Simulation summary

## Ba$_3$W$_2$O$_9$ [R$\bar{3}$c, #167], Ga$_{W}$, on 1 of 4 sublattice sites
DFT (PBEsol) results
total magnetization of the cell: 3 μB
largest local spin magnetic moment μ$_{spin}$: 0.484 μB

## gadolinium orthovanadate [I4$_1$/amd, #141]
DFT (PBEsol) results
magnetic moment: 1.17 Bohr magnetons per atom

## ordered TlBr$_{0.8}$I$_{0.2}$ [I4/mmm, #139], (110)-oriented surface, 13.3 Å thick film
r2SCAN meta-GGA results
average distance from each atom to its closest neighbor: 3.192 angstrom
film thickness t from the outermost nuclear positions: 10.44 angstrom
minimum nearest-neighbour distance: 3.134 angstrom

## Bi2S3 [P-1], neutral Bi vacancy (site 1 of 3), 30-atom cell, Bi-rich
MACE-MPA-0 (machine-learned potential) results
formation enthalpy: 2.07 eV

## Bi2S2Te [R3m]
PET-OMAD-S+D3(BJ) (machine-learned potential) results
mean atomic volume: 26.2 A^3/atom

## PtAg$_3$ [I4/mmm, #139]
MACE-MPA-0 (machine-learned potential) results
modulus of rigidity (Hill average): 37.00 GPa
Young's modulus (Voigt–Reuss–Hill average): 99.88 GPa
elastic stiffness c11: 140.6 GPa
elastic stiffness c12: 91.20 GPa
elastic stiffness c13: 98.35 GPa
elastic stiffness c33: 140.6 GPa

## ScPtGaAl [Cmc2$_1$, #36]
DFT (PBEsol) results
density of states within about 0.2 eV of the Fermi energy: 0.390 states/eV per atom
modulus of rigidity (Hill average): 60.04 GPa
Young's modulus (Voigt–Reuss–Hill average): 155.6 GPa
Poisson's ratio from the Hill-averaged bulk and shear moduli: 0.296
polycrystalline longitudinal sound velocity: 4.988 km s⁻¹
polycrystalline shear wave velocity: 2.685 km s⁻¹

## 4H-stannic sulfide, Ag$_{Sn}$, on 1 of 8 sublattice sites
HSE06+D3(BJ) results
ΔE$_{sub}$: 3.76 eV

## ordered In$_{0.8}$Ga$_{0.2}$As$_{0.4}$Sb$_{0.6}$ [I$\bar{4}$m2, #119], neutral In$_{Sb}$ (site 1 of 2), 30-atom supercell, referenced to the pure elements
r2SCAN+SOC results
remark: doubtful: it includes the strain energy of another functional's geometry
formation enthalpy: 1.45 eV

## Cu$_4$Zn$_3$ [I4/mmm, #139], neutral V$_{Cu}$ (next to 8 Cu and 6 Zn), 35-atom supercell
DFT (PBEsol) results
density of states within about 0.4 eV of the Fermi energy: 0.282 states/eV per atom

## CaSn$_2$S$_3$ [I4/mmm, #139], (110)-oriented surface, 11.4 Å thick film
HSEsol results
remark: doubtful: it includes the strain energy of another functional's geometry
surface formation energy: 0.14 J/m2

## Ba$_2$PI [R$\bar{3}$m, #166], (11$\bar{2}$0)-oriented surface, 4.7 Å thick film
DFT (PBEsol) results
electron affinity χ: 1.62 eV

## (11-20)-oriented BeHgZn2S4 surface [R3m], t_film = 5.6 Å
vdW-DF2 results
E$_{vac}$ − E$_{VBM}$: 6.38 eV

## TiNb$_2$Ru$_3$ [P$\bar{3}$m1, #164]
PET-OMAD-S (machine-learned potential) results
B$_0$: 230 GPa

## TiMo$_2$S$_6$ [Cm, #8], freestanding sheet, 1 layer thick
r2SCAN+D3(BJ) results
E$_f$: -1.05 eV atom⁻¹

## Mg2Y3Au3In [Cm], Ga substituting for Au (next to 2 In, 4 Mg and 3 Y), 1 in 9
PET-OMat-S (machine-learned potential) results
ΔE$_{sub}$: 0.78 eV

## 2H-WS2 [P63/mmc], Zr substituting for W, 1 in 8
DFT-LDA results
largest local spin magnetic moment μ$_{spin}$: 0.000 μB

## AuN3Ti4 [P6_3/mmc]
mBEEF results
density of states within about 0.4 eV of the Fermi energy: 0.440 states/eV per atom

## Zr2TiN [Immm]
r2SCAN+SOC results
density of states within about 0.2 eV of the Fermi energy: 0.651 states/eV per atom
mean Fermi velocity ⟨v$_F$⟩: 3.141 10⁵ m/s

## Y$_8$Ge$_3$TeSe$_4$ [R$\bar{3}$m, #166], neutral Ge$_{i}$, 32-atom supercell
r2SCAN meta-GGA results
density of states within about 0.4 eV of the Fermi energy: 0.283 states/eV per atom

## Ni$_5$Si$_3$ [P6$_3$/mcm, #193], Fe$_{Ni}$ (8-fold site), on 1 of 20 sublattice sites
r2SCAN+rVV10 results
ΔE$_{sub}$: 0.67 eV

## MgCd$_2$S$_3$ [Cm, #8], neutral V$_{S}$ (site 2 of 6), 36-atom supercell, referenced to the pure elements
PET-OMat-S (machine-learned potential) results
formation enthalpy: 2.65 eV

## Ir$_3$Pt [R$\bar{3}$m, #166], (11$\bar{2}$0)-oriented surface, 5.5 Å thick film
HSE03 results
remark: doubtful: it includes the strain energy of another functional's geometry
surface formation energy: 2.96 J/m2

## BaAgSn [P213], (001) surface, 7.3 Å film
HSE06 hybrid DFT results
calculated minimum direct band gap: 0.627 eV